Computed values

At the r2SCAN+U+rVV10 level, MnBrCl (space group C2/m) shows a field gradient Vzz (Mn) of 0.56 ×10²¹ V/m², a field gradient's asymmetry (Mn) of 0.07, a quadrupole coupling size (Mn) of 4.49 MHz, a highest NQR line (Mn) of 1.35 MHz, a field gradient Vzz (Br) of -1.90 ×10²¹ V/m² and a field gradient's asymmetry (Br) of 0.60.
According to r²SCAN, Tl6MoO12 (space group R-3) has a field gradient Vzz (Tl) of -31.7 ×10²¹ V/m², a field gradient's asymmetry (Tl) of 0.63, a field gradient Vzz (Mo) of 2.11 ×10²¹ V/m², a field gradient's asymmetry (Mo) of 0.00, a quadrupole coupling size (Mo) of 1.12 MHz and a highest NQR line (Mo) of 0.336 MHz.